Computed values

## V_O defect in the interface region of a-HfO$_2$ on a-SiO$_2$, at a depth of 0.3 Å in amorphous HfO$_2$ from interface 1
HSE06 results
remark: one site in one model; shallow levels aren't counted; a lower structure may be missing
equilibrium charge state for E$_F$ = E$_{VBM}$ of a-HfO$_2$: 2 e
stable charge q with the Fermi energy at the amorphous HfO$_2$ conduction-band edge: 0.00 e

## H_i near the a-HfO$_2$/a-Al$_2$O$_3$ interface, within amorphous Al$_2$O$_3$, 4.6 Å off interface 2, attached to 1 O in charge state q = +1, to 2 Al in charge state q = -1
TASK results
remark: one site in one model; shallow levels aren't counted
equilibrium charge state for E$_F$ = E$_{VBM}$ of a-HfO$_2$: 1 e
stable charge q with the Fermi energy at the amorphous HfO$_2$ conduction-band edge: -1 e